Simulation summary

We ran r²SCAN+U on RhFe$_2$Li$_3$O$_6$ (C2/m) and found that its electron effective mass m* is 15.00 m₀.
When CoMoO3(SeO3)·H2O (P-1) is calculated with r²SCAN+U, the mean Co Bader volume is 9.3 Å³, the mean Mo Bader volume is 9.1 Å³, the mean H Bader volume is 1.6 Å³, the mean Se Bader volume is 15.0 Å³ and the mean O Bader volume is 14.2 Å³.